- bare W(110) surface, MoCl5 adsorbed on a full inhibitor layer of (dimethylamino)trimethylsilane (bound by SiMe3(NMe2) → SiC5H14N* + ½ H2; 2.0 per nm²), less one molecule per cell,, lateral cell area: 1.48 nm²: transition-state theory on r2SCAN+rVV10 (remark: not checked against measurements; with estimated vibrations) Arrhenius activation energy of molecular desorption at 400 °C 7.32 eV, log10 of the pre-exponential for desorption of the adsorbed molecule without reaction, in s⁻¹, at 400 °C 18.7, base-10 logarithm of the rate constant for desorption of the intact molecule in s⁻¹ at 250 °C -51.9, base-10 logarithm of the rate constant for desorption of the intact molecule in s⁻¹ at 400 °C -36.1, base-10 logarithm of the rate constant for desorption of the intact molecule in s⁻¹ at 550 °C -26.2
- Ru(0001) precovered with one monolayer of H in threefold fcc hollows, butanethiol adsorbed, lateral cell area: 1.01 nm²: transition-state theory on optB88-vdW//r2SCAN+rVV10 (remark: not checked against measurements) Arrhenius activation energy of molecular desorption at 250 °C 0.59 eV, base-10 logarithm of the rate constant for desorption of the intact molecule in s⁻¹ at 150 °C 9.9, base-10 logarithm of the rate constant for desorption of the intact molecule in s⁻¹ at 250 °C 11.2, base-10 logarithm of the rate constant for desorption of the intact molecule in s⁻¹ at 350 °C 12.1, base-10 logarithm of the rate constant for desorption of the intact molecule in s⁻¹ at 450 °C 12.7
- bare Mo(110) surface, tris(tert-butoxy)(hydroxy)silane adsorbed, lateral cell area: 1.12 nm²: transition-state theory on optB88-vdW//r2SCAN+rVV10 (remark: not checked against measurements; crowded by its periodic images; the adsorbed molecule has a nearly broken bond) Arrhenius activation energy of molecular desorption at 250 °C 1.74 eV, base-10 logarithm of the rate constant for desorption of the intact molecule in s⁻¹ at 150 °C -0.2, base-10 logarithm of the rate constant for desorption of the intact molecule in s⁻¹ at 250 °C 3.8, base-10 logarithm of the rate constant for desorption of the intact molecule in s⁻¹ at 350 °C 6.4, base-10 logarithm of the rate constant for desorption of the intact molecule in s⁻¹ at 450 °C 8.3
- non-crystalline SiO2 with 4.1 surface OH groups per square nanometer, (cyclopentadienyl)tris(dimethylamido)hafnium adsorbed on a full inhibitor layer of (dimethylamino)trimethylsilane (bound by SiMe3(NMe2) + H* → SiC3H9* + C2H7N; 2.8 per nm²), less one molecule per cell,, lateral cell area: 1.45 nm²: transition-state theory on r2SCAN+rVV10 (remark: not checked against measurements; one patch of a glass that a learned potential made; the slab has a lower form; with estimated vibrations) Arrhenius activation energy of molecular desorption at 250 °C 0.66 eV, log10 of the pre-exponential for desorption of the adsorbed molecule without reaction, in s⁻¹, at 250 °C 19.1, base-10 logarithm of the rate constant for desorption of the intact molecule in s⁻¹ at 150 °C 11.2, base-10 logarithm of the rate constant for desorption of the intact molecule in s⁻¹ at 250 °C 12.7
- OH-terminated disordered RuO2 layer on Ru(0001) at 3.8 OH/nm², modelling native ruthenium oxide, acetylacetone (enol) adsorbed, lateral cell area: 1.57 nm²: transition-state theory on r2SCAN+rVV10 (remark: not checked against measurements; one patch of a glass that a learned potential made) Arrhenius activation energy of molecular desorption at 250 °C 1.30 eV, log10 of the pre-exponential for desorption of the adsorbed molecule without reaction, in s⁻¹, at 250 °C 18.8, base-10 logarithm of the rate constant for desorption of the intact molecule in s⁻¹ at 150 °C 3.3, base-10 logarithm of the rate constant for desorption of the intact molecule in s⁻¹ at 250 °C 6.3, base-10 logarithm of the rate constant for desorption of the intact molecule in s⁻¹ at 350 °C 8.3, base-10 logarithm of the rate constant for desorption of the intact molecule in s⁻¹ at 450 °C 9.7
- amorphous WO3 with 4.1 OH per nm² (a model of tungsten's native oxide), MoO2Cl2 adsorbed, 1.46 nm² cell: transition-state theory on optB88-vdW//r2SCAN+rVV10 (remark: not checked against measurements; one patch of a glass that a learned potential made) Arrhenius activation energy of molecular desorption at 250 °C 0.65 eV, base-10 logarithm of the rate constant for desorption of the intact molecule in s⁻¹ at 150 °C 9.2, base-10 logarithm of the rate constant for desorption of the intact molecule in s⁻¹ at 250 °C 10.7, base-10 logarithm of the rate constant for desorption of the intact molecule in s⁻¹ at 350 °C 11.7, base-10 logarithm of the rate constant for desorption of the intact molecule in s⁻¹ at 450 °C 12.4
- non-crystalline Al2O3 with 7.2 surface OH groups per square nanometer, 1-hexene adsorbed, lateral cell area: 1.11 nm²: transition-state theory on HSE06-D3(BJ)//r2SCAN+rVV10 (remark: not checked against measurements; one patch of a glass that a learned potential made; the slab has a lower form) Arrhenius activation energy of molecular desorption at 250 °C 0.74 eV, base-10 logarithm of the rate constant for desorption of the intact molecule in s⁻¹ at 150 °C 8.0, base-10 logarithm of the rate constant for desorption of the intact molecule in s⁻¹ at 250 °C 9.7, base-10 logarithm of the rate constant for desorption of the intact molecule in s⁻¹ at 350 °C 10.8, base-10 logarithm of the rate constant for desorption of the intact molecule in s⁻¹ at 450 °C 11.6
- bare Cu(111) surface, N,N-dimethylaniline adsorbed, lateral cell area: 0.88 nm²: transition-state theory on rev-vdW-DF2//r2SCAN+rVV10 (remark: this method missed its lab check on desorption) Arrhenius activation energy of molecular desorption at 250 °C 0.87 eV, base-10 logarithm of the rate constant for desorption of the intact molecule in s⁻¹ at 150 °C 6.9, base-10 logarithm of the rate constant for desorption of the intact molecule in s⁻¹ at 250 °C 8.9, base-10 logarithm of the rate constant for desorption of the intact molecule in s⁻¹ at 350 °C 10.2, base-10 logarithm of the rate constant for desorption of the intact molecule in s⁻¹ at 450 °C 11.2